- monoclinic Zr<sub>2</sub>Ta<sub>3</sub>Si<sub>4</sub>(010) (P2<sub>1</sub>/c), thickness t = 13.6 Å: HSE06 workfunction 3.6 eV
- tetragonal YC<sub>2</sub>(001), thickness t = 12.3 Å: LDA workfunction 4.6 eV
- Zr2ZnAl (Amm2), (010) surface, 6.7 Å film: BEEF-vdW workfunction 3.6 eV
- tetragonal ZrMnGe<sub>2</sub>(100) (P4/nmm), thickness t = 11.2 Å: LDA workfunction 4.3 eV